Computed values

[PBEsol] hafnium molybdenum germanide (HfMoGe) in Pnma, (100) facet, thickness t = 13.9 Å: surface energy = 2.92 J/m²
[PBEsol] Al2 Bi1 Sb1 (110) in I-42d, thickness t = 8.8 Å: surface energy = 0.54 J/m²
[LDA] Sb1 Sc2 Se1 (11-20) in P-6m2, thickness t = 7.9 Å (remark: doubtful: it includes the strain energy of another functional's geometry): surface energy = 1.07 J/m²
[HSE06] intermetallic PdCu4Zn5 (110) in P4/mmm, thickness t = 6.3 Å (remark: doubtful: it includes the strain energy of another functional's geometry): surface energy = 1.16 J/m²
[LDA] In3Ga2P2As3 in Cm, (010) surface, 8.2 Å film (remark: doubtful: it includes the strain energy of another functional's geometry): surface energy = 0.75 J/m²
[r²SCAN] nickel lead fluoride (NiPbF6) in R-3, (10-10) facet, thickness t = 4.5 Å: surface energy = 0.43 J/m²
[HSE06] CaSn2Te3 in P-3m1, (11-20) surface, 6.7 Å film: surface energy = 0.48 J/m²
[vdW-DF2] intermetallic Sc4PdNi2Zn (10-10) in R-3m, thickness t = 6.5 Å (remark: doubtful: it includes the strain energy of another functional's geometry): surface energy = 1.14 J/m²